DFT results

Q: What does r2SCAN give for Pb10ZnCdTe12 (lead zinc cadmium telluride) (C2/m) (remark: doubtful: the cell and its end members may not have kept one structure)?
A: The enthalpy of mixing ΔH_mix from the C2/m end members Pb5ZnTe6 and Pb5CdTe6 is 0.112 meV per atom.